First-principles data

With r2SCAN+rVV10, we obtain for the reaction H2O → OH* + H* (dissociative adsorption) on bare monoclinic WO3(001) (1.08 nm² cell) a bond distance of the new H-O bond in the product state of 0.97 angstrom and a bond distance of the new O-W bond in the product state of 1.95 angstrom.